Simulation summary

## zinc-blende GaAs (F-43m), Ta on Ga's site
r2SCAN results
remark: the spin is unsure
number of unpaired electrons (q = +2): 0.0
number of unpaired electrons (q = +1): 1
number of unpaired electrons (q = 0): 2
Ta local moment for q = +1 (PAW sphere): 0.64 Bohr magnetons
Ta local moment for q = 0 (PAW sphere): 1.16 Bohr magnetons

## amorphous HfO2 sandwiched between two Ru(0001) electrodes, Ru atom (bonded to 12 Ru at 2.64 to 2.71 Å; 4.2 Å into the electrode from the electrode's outer plane) in a stack
r2SCAN ΔSCF results
remark: atoms' shifts narrowly missed their lab check; one small model of the interface; the stack has a lower, rebuilt form
Ru 3d chemical shift with respect to RuO4 vapour (solid's binding energy from the Fermi level, vapour's from the vacuum level): -15.14 eV
Ru 3d core-level shift (CLS) with respect to the mean line inside the electrode: 0.00 eV

## the reaction IrCl3* + H* → IrCl2* + HCl* on Ir(111)
harmonic transition-state theory on RPBE//rev-vdW-DF2 results
remark: only an estimate, as no saddle converged
log₁₀(k_1/s⁻¹), forward step, per site with θ = 1 for each adsorbed reactant, T = 200 °C: 4.5
log₁₀(k_1/s⁻¹), forward step, per site with θ = 1 for each adsorbed reactant, T = 300 °C: 6.2
log₁₀(k_1/s⁻¹), forward step, per site with θ = 1 for each adsorbed reactant, T = 400 °C: 7.4

## zinc blende AlN co-doped with 4.17% Mg and 2.08% Ta on the cation sites, stress-free, Al45Mg2TaN48 SQS supercell, one configuration
LDA results
remark: not checked against measurements
a-axis lattice parameter: 4.365 Å

## gas-phase dissociation GeH2(py)⁺ → GeH2 + pyridine⁺, py: pyridine
ωB97M-V//ωB97X-D3(BJ) results
remark: not checked against measurements
0 K dissociation energy: 3.34 eV

## gas-phase dissociative ionization e⁻ + SiMeF3 → SiF3 + CH3⁺ + 2 e⁻
PBE0-D3(BJ)//ωB97X-D3(BJ) results
remark: not checked against measurements
thermodynamic threshold (T = 0 K): 14.21 eV

## Pt(110) surface carrying 13.8 adsorbed chlorine atoms per nm², with no termination before adsorption, surface unit cell of 0.87 nm²
RPBE//r2SCAN+rVV10 results
remark: a rebuilt layer, which a real surface needn't reach; its electronic state is in doubt; r2SCAN+rVV10 missed its lab check on level shifts; r2SCAN+rVV10's magnetism here may be an artefact
φ: 7.07 eV
shift in work function (ΔΦ) caused by the surface modification: 1.95 eV

## amorphous SiO2 of low density, one HF molecule
transition-state theory on PBE0-D3(BJ) on r2SCAN+rVV10 geometries results
remark: not checked against measurements; the glass is a bond-switching model; may hold only below about 10^4 Pa; uncertain by an order of magnitude or more; a real film may be far more permeable; in some cells one of the path's saddles is unconfirmed, so the barrier may be too low, or a lower path may be missing
log10 of the permeation coefficient in mol/(m·s·Pa) (low-pressure limit, 25 °C, median of 5 cells): -11.8